First-principles data

Calculations on the reaction Hf(MeCp)2Me(OMe) → Hf(MeCp)2(OMe)* + Me* (Hf(MeCp)2Me(OMe) = methoxo(methyl)bis(methylcyclopentadienyl)hafnium) at a full inhibitor layer of butanethiol (bound by BuSH → C4H9S* + ½ H2; 6.1 per nm²), less one molecule per cell, on W (110), bare (at a gas pressure of 10 Pa, in a 1.48 nm² simulation cell) with transition-state theory on optB88-vdW//r2SCAN+rVV10 (remark: not checked against measurements; from a constrained structure, not a true saddle; the reference layer relaxed to a lower form; with estimated vibrations) yield a common logarithm of the forward reaction rate coefficient (per second, from the adsorbed state) at 250 °C of -44.3.

Calculations on the reaction [C5H14NSi]* + HfCp2Me2 → Me* + [C5H14NSi]Hf(C5H5)2Me* (HfCp2Me2 = bis(cyclopentadienyl)dimethylhafnium) at a full inhibitor layer of (dimethylamino)trimethylsilane (bound by SiMe3(NMe2) → SiC5H14N* + ½ H2; 1.9 per nm²), less one molecule per cell, on bare Ru(0001) (1.57 nm² cell, gas at 10 Pa) with transition-state theory on optB88-vdW//r2SCAN+rVV10 (remark: not checked against measurements; from a constrained structure, not a true saddle; with estimated vibrations) yield a log10 of the net rate per site in s⁻¹ at 150 °C, ignoring competing reactions of -14.5, a log10 of the net rate per site in s⁻¹ at 250 °C, ignoring competing reactions of -12.4 and a log10 of the net rate per site in s⁻¹ at 350 °C, ignoring competing reactions of -11.9.

With HSE06-D3(BJ)//r2SCAN+rVV10, we obtain for the reaction C4H9S* + H* → BuSH at a full inhibitor layer of butanethiol (bound by BuSH + OH* → C4H9S* + H2O; 3.8 per nm²) on surface-hydroxylated (-111)-oriented monoclinic HfO<sub>2</sub> carrying 2.3 terminally bound and 2.3 bridged OH per nm² (in-plane cell area 1.31 nm²) (remark: r2SCAN+rVV10 missed its lab check on layers' densities and losses) a ΔE<sub>r</sub> (products adsorbed on the surface) of 0.73 eV, an E<sub>rxn</sub>, separated final state of 2.13 eV and a product desorption energy of 1.40 eV.

Calculations on the reaction [C8H17O3P]H* + Ru(EtCp)2 → [C8H17O3P]Ru(EtCp)* + EtCpH (Ru(EtCp)2 = bis(ethylcyclopentadienyl)ruthenium) at a full inhibitor layer of octylphosphonic acid (bound by OctPO3H2 + OH* → PC8H18O3* + H2O; 4.1 per nm²) on amorphous SiO2 with 4.1 OH per nm² (1.45 nm² cell, gas at 10 Pa) with transition-state theory on r2SCAN+rVV10 (remark: not checked against measurements; from a constrained structure, not a true saddle; one patch of a glass that a learned potential made; the final products' energy is unknown; the slab has a lower form; with estimated vibrations) yield a log10 of the net rate per site in s⁻¹ at 150 °C, ignoring competing reactions of -64.1, a log10 of the net rate per site in s⁻¹ at 250 °C, ignoring competing reactions of -52.5 and a log10 of the net rate per site in s⁻¹ at 350 °C, ignoring competing reactions of -44.6.

Calculations on the reaction SiMe2(C2H4CF3)(NMe2) → C7H15F3NSi* + H* (by C-H scission, on the surface's metal atoms; SiMe2(C2H4CF3)(NMe2) = (dimethylamino)dimethyl(3,3,3-trifluoropropyl)silane) on TiN(100) (clean surface) (at a gas pressure of 10 Pa, in a 1.16 nm² simulation cell) with transition-state theory on r2SCAN+rVV10 (remark: this method missed its lab check on sticking probabilities; assumes that the H is carried off) yield a log10 of the net rate per site in s⁻¹ at 150 °C, ignoring competing reactions of -4.3, a log10 of the net rate per site in s⁻¹ at 250 °C, ignoring competing reactions of -4.2, a log10 of the net rate per site in s⁻¹ at 350 °C, ignoring competing reactions of -4.1 and a log10 of the net rate per site in s⁻¹ at 450 °C, ignoring competing reactions of -4.1.